| compound | space group | case | functional | remark | result |
|---|---|---|---|---|---|
| tetragonal CuIn5Se4S4 | P-42m, No. 111 | p-type carriers | r²SCAN + SOC | The undoped crystal's own electrons and holes change the coefficient by 10 μV/K or more up to 10¹⁹ per cm³ at 600 K and up to 10²⁰ at 900 K, and the second set's often at heavier doping and lower temperature too. Those values, of which some even have their sign reversed, hang on the gap, and on giving electrons and holes the same relaxation time. r2SCAN usually makes a gap too narrow. HSE06 gives these bands a gap of 1.34 eV; The holes are so heavy that they may hop rather than move in bands, which the calculation assumes | Seebeck coefficient α for a doping density of 1e+19/cm³ at 900 K -183 μV/K |
| cubic Ca2CrNbO6 | Fm-3m, No. 225 | - | r²SCAN + SOC | - | anisotropy constant K -0.017 MJ/m³ |
| monoclinic KIn2WF8 | C2/m, No. 12 | - | r²SCAN+U | - | average Bader volume of K 19.6 Å3; average Bader volume of In 24.3 Å3; average Bader volume of W 11.2 Å3; average Bader volume of F 15.6 Å3 |
| tetragonal TiV2Ru3 | P4/mmm, No. 123 | - | r2SCAN | - | magnetization 0.20 T; electron spin polarisation at ε_F 55 % |
| triclinic La4Zr3O12 | P1, No. 1 | Nb_Zr center, site 1a at 0.72 0.41 0.88 | HSE06 | - | transition level ε(−3/−2) measured down from the CBM 0.50 eV |
| monoclinic Cs2Fe2Br7 | Cm, No. 8 | - | r²SCAN+U+rVV10 | - | electron effective mass m_n* (density of states) 17 m₀; CB effective density of states at 300 K 1.7e+21 cm^-3; energy difference from the first conduction band to the next with the same spin 0.23 eV; DOS effective mass m*_DOS (holes) 18 m₀; effective density of states at the valence band edge at 300 K 2e+21 cm^-3; valence-band separation E_v1 − E_v2 within the VBM spin channel 0.47 eV |
| cubic La12Co6Sn | Im-3, No. 204 | - | r²SCAN + SOC | - | m_L(La) with spins along the c direction -0.005 μ_B |
| Cs3VO(CO3)(O2)2 | Cm | - | r2SCAN | - | r.m.s. amplitude of vibration of cesium parallel to the a axis at 298 K 0.174 angstrom; rms displacement of Cs along the b axis at 298 K 0.155 angstrom; 298 K rms displacement ⟨u_c²⟩^(1/2) of cesium atoms 0.151 angstrom; r.m.s. amplitude of vibration of vanadium parallel to the a axis at 298 K 0.130 angstrom; rms displacement of V along the b axis at 298 K 0.135 angstrom; 298 K rms displacement ⟨u_c²⟩^(1/2) of vanadium atoms 0.119 angstrom |
| Ba2Nb2O7 | Cmc21 | interstitial Nb | r²SCAN with HSE06 band edges | further charges may be stable | transition level ε(+4/+5) measured from the VBM 3.68 eV; transition level ε(+4/+5) measured down from the CBM 0.58 eV; transition level ε(+3/+4) measured from the VBM 3.72 eV; transition level ε(+3/+4) measured down from the CBM 0.53 eV |
| triclinic Cd(CH4N2S)2(SCN)2·2H2O | P-1, No. 2 | Gd_Cd center | r²SCAN+rVV10 with HSE06 band edges | 4f levels left out | transition level ε(−1/+1) measured from the VBM 2.61 eV; transition level ε(−1/+1) measured down from the CBM 2.12 eV |
| FePdAl2 | P4/mmm | - | r²SCAN + SOC | - | m_L(Fe) with spins along the c direction 0.027 μ_B; orbital magnetic moment of iron with spins along the a axis 0.028 μ_B |
| trigonal HfPt3Zn2 | P-3m1, No. 164 | - | r2SCAN | - | Hf-site V_zz -5.19 ×10²¹ V/m²; magnitude of C_Q(Hf) 423 MHz; highest Hf NQR frequency 90.6 MHz |
| CaCl2·6H2O | P321 | - | r²SCAN+rVV10 | - | per-axis rms displacement of Ca atoms from equilibrium at 298 K 0.114 angstrom; per-axis rms displacement of O atoms from equilibrium at 298 K 0.142 angstrom; per-axis rms displacement of H atoms from equilibrium at 298 K 0.200 angstrom; per-axis rms displacement of Cl atoms from equilibrium at 298 K 0.143 angstrom |
| SrAuAl | P-6m2 | - | r2SCAN | - | magnitude of C_Q(Au) 459 MHz; highest Au NQR frequency 230 MHz |
| InVF2 | R-3m | - | r2SCAN | - | Weiss constant θ -124 K |
| orthorhombic TiRuRhIr | Pmmm, No. 47 | - | r2SCAN | - | Ru-site V_zz -0.54 ×10²¹ V/m²; η of the EFG at Ru 0.47 |
| rhombohedral AuCrTe2 | R-3m, No. 166 | 197Au Mössbauer spectrum | r²SCAN+rVV10 | - | Au quadrupole splitting -4.51 mm/s; Au-site V_zz -42.5 ×10²¹ V/m²; η of the EFG at Au 0.00 |
| MgNi2-type HfFe2 | - | - | r²SCAN + SOC | - | anisotropy constant K -0.17 MJ/m³; magnetic anisotropy energy (MAE) -0.023 meV per magnetic atom |
| HgBeSe2 | Pna21 | - | r2SCAN | - | Hg-site V_zz 5.34 ×10²¹ V/m²; η of the EFG at Hg 0.56; magnitude of C_Q(Hg) 50.0 MHz; highest Hg NQR frequency 26.3 MHz |
| trigonal Ba3ZnRuIrO9 | P-3m1, No. 164 | - | r2SCAN | - | Ir-site V_zz -13.4 ×10²¹ V/m²; η of the EFG at Ir 0.41 |
| orthorhombic scandium tungstate (Sc2W3O12) | Pbcn, No. 60 | Cl_O center, site 8d at 0.17 0.36 0.2, in the growth that favours it most | r²SCAN with HSE06 band edges | - | formation energy for E_F in the middle of the band gap 0.52 eV |
| RbKPt2O4 | Amm2 | - | r2SCAN | - | magnetic ordering temperature in the mean-field approximation 104 K; Weiss constant θ -106 K; width of the magnon spectrum 32 meV; maximum magnon velocity 29 km/s |
| WSe2(0001) deposited on MgB4(100) | - | - | r²SCAN+rVV10 with HSE06 band edges | - | E_v(WSe2) - E_v(MgB4) -1.76 eV; E_c(WSe2) - E_c(MgB4) -1.02 eV |
| tetragonal Ni9Ga2As | P4/mmm, No. 123 | - | r²SCAN + SOC | - | anisotropy constant K 0.082 MJ/m³; magnetic anisotropy energy (MAE) 0.0085 meV per magnetic atom |
| monoclinic Ag4FeF8 | C2/m, No. 12 | - | r²SCAN+U | - | universal anisotropic index 4.1 |
| monoclinic Cs2K2Au2O | C2/m, No. 12 | - | r2SCAN | - | η of the EFG at O 0.12 |
| CuCdGaS3 | Cm | - | r2SCAN | - | per-axis rms displacement of Cu atoms from equilibrium at 0 K 0.054 angstrom; per-axis rms displacement of Cd atoms from equilibrium at 0 K 0.045 angstrom; per-axis rms displacement of Ga atoms from equilibrium at 0 K 0.044 angstrom; per-axis rms displacement of S atoms from equilibrium at 0 K 0.051 angstrom |
| orthorhombic Fe2Al | Immm, No. 71 | - | r²SCAN + SOC | - | m_L(Fe) with spins along the c direction 0.069 μ_B; m_L(Al) with spins along the c direction -0.002 μ_B; orbital magnetic moment of iron with spins along the a axis 0.059 μ_B; orbital magnetic moment of aluminum with spins along the a axis -0.004 μ_B |
| monoclinic (C4N4S4Cl2)(PF6) | C2/c, No. 15 | - | HSE06 | - | calculated E_gap 1.0 eV |
| orthorhombic Ba2YInO5 | Cmc21, No. 36 | p-type carriers | r²SCAN + SOC | The holes are so heavy that they may hop rather than move in bands, which the calculation assumes | peak τ-scaled power factor σS²/τ at 300 K 5.3 ×10¹⁰ W/(m K² s) |
| LaCuMg2S4 | Cmcm | holes | HSE06 + SOC | - | peak τ-scaled power factor σS²/τ at 600 K 20 ×10¹⁰ W/(m K² s); peak τ-scaled power factor σS²/τ at 900 K 33 ×10¹⁰ W/(m K² s) |
| monoclinic SrAg2GeSe2S2 | C2, No. 5 | - | r2SCAN | - | r.m.s. amplitude of vibration of silver parallel to the a axis at 298 K 0.181 angstrom; rms displacement of Ag along the b axis at 298 K 0.133 angstrom; 298 K rms displacement ⟨u_c²⟩^(1/2) of silver atoms 0.173 angstrom; r.m.s. amplitude of vibration of strontium parallel to the a axis at 298 K 0.124 angstrom; rms displacement of Sr along the b axis at 298 K 0.158 angstrom; 298 K rms displacement ⟨u_c²⟩^(1/2) of strontium atoms 0.152 angstrom |